DFT results

Q: What does r2SCAN+rVV10 give for Hf$_{0.5}$Zr$_{0.5}$O$_{2}$, polar orthorhombic Pca21 structure, O sublattice 3.12% vacant with no charge compensation (biaxially strained (+2%) (111) film, single Hf$_{16}$Zr$_{16}$O$_{62}$ SQS, coherent polarization reversal through the tetragonal structure) (remark: the tetragonal structure is distorted)?
A: The V/N$_{cation}$ at the transition state is 33.98 Å3 and the computed energy gap (at the transition state) is 1.32 eV.